Computed values

[TM] KHSO₃ in #2 (remark: doubtful: it includes the strain energy of another functional's geometry): E_form = -1.5 eV/atom
[PBEsol] La2MoO6 in I-42m: E_form = -3.0 eV/atom
[HISS] LaTlS₂ (lanthanum thallium sulfide) in #166, on the lattice of ErTlS2: calculated energy band gap = 2.2 eV
[PBEsol] In₃AlO₆ (indium aluminum oxide) in #36 (remark: doubtful): direction-averaged hole mass m_h (harmonic mean) = 1.760 m₀
[LAK] MnNi6Ga in P4/mmm, -1.6% uniaxial strain along [001] (remark: doubtful): energy relative to the unstrained structure = 0.711 meV per atom, uniaxial stress (+ tensile, − compressive) = -1.309 GPa
[LDA] Nb₂Ni₃Si₄ (niobium nickel silicide) in #164 (remark: doubtful: it includes the strain energy of another functional's geometry): E_form = -0.3 eV/atom
[LDA] MnB₂ (manganese diboride) in #191, +2.4% uniaxial strain along [0001]: net spin moment = 0.0 μB per atom; vs measured: unstrained MnB2 (AlB2 type, P6/mmm): saturation moment per atom = 0.0833 μB (bulk magnetic measurements)
[HSE06] KLuO2 in R-3m: calculated energy band gap = 5.6 eV
[rVV10] C₆H₈Cl₂N₂Pd in #13, +2% biaxial strain in the (010) plane (remark: doubtful): direction-averaged hole mass m_h (harmonic mean) = 1.223 m₀
[PET-MAD-S 1.6+D3(BJ) (machine-learned potential)] HBr₃ in #11: volume = 28 Å³/atom
[r2SCAN+D3(BJ)] AuC₆F₅ in #63: volume = 13 Å³/atom
[HSE06] VSn₄S₆Se₄ in #156: net spin moment = 0.1 μB per atom
[HSE06] SrAg₂GeS₂Se₂ in #1, -2% biaxial strain in the (010) plane: calculated energy band gap = 1.3 eV
[PBEsol+DMFT] intermetallic Co₂Ag₃ in #166: largest long-lived d-shell local moment in the paramagnetic state = 1.704 Bohr magnetons, highest instantaneous on-site magnetic moment of the d electrons = 1.894 Bohr magnetons
[r2SCAN+D3(BJ)] InAlTeS2 in Cm: volume = 25 Å³/atom
[HSE06+D3] C₄OS₅ in #7, at 8 GPa: calculated E_g^dir = 2.018 eV, direction-averaged hole mass m_h (harmonic mean) = 1.120 m₀